DFT results

ordered MgSe<sub>0.2</sub>S<sub>0.8</sub> [No. 139], Br atom occupying a S lattice site (BrS)
functional: a hydrogen-like model (on r2SCAN's band mass)
remark: a hydrogen-like estimate
defect's deepest level by HSE06, from the nearer band edge: 0.02 eV
Br's donor level below the conduction-band bottom, by HSE06: 0.02 eV

GaV<sub>3</sub>O<sub>9</sub> [No. 15], H in an interstitial position (H<sub>i</sub>)
functional: the study of a defect in HSE06 (with r2SCAN's lattice and size correction)
defect's deepest level by HSE06, from the nearer band edge: 1.35 eV
interstitial hydrogen's donor level below the conduction-band bottom, by HSE06: 1.35 eV
formation energy of interstitial H⁺ at the valence-band top, from H2 gas, by HSE06: -2.76 eV

strontium pyrotantalate (Sr<sub>2</sub>Ta<sub>2</sub>O<sub>7</sub>) [No. 63], La atom occupying a Sr lattice site (LaSr)
functional: a hydrogen-like model (on r2SCAN's band mass)
remark: a hydrogen-like estimate
defect's deepest level by HSE06, from the nearer band edge: 0.00 eV
La's donor level below the conduction-band bottom, by HSE06: 0.00 eV

YMoN<sub>3</sub> [No. 15], Hf atom occupying an Y lattice site (HfY)
functional: a hydrogen-like model (on r2SCAN's band mass)
remark: a hydrogen-like estimate
defect's deepest level by HSE06, from the nearer band edge: 0.05 eV
Hf's donor level below the conduction-band bottom, by HSE06: 0.05 eV